DFT results

Calculations on Cl in Cmce with rev-vdW-DF2 yield an E_f of -0.2 eV/atom.

Calculations on CsMgBr3 in P63/mmc with r²SCAN+rVV10 yield an E_f of -1.9 eV/atom.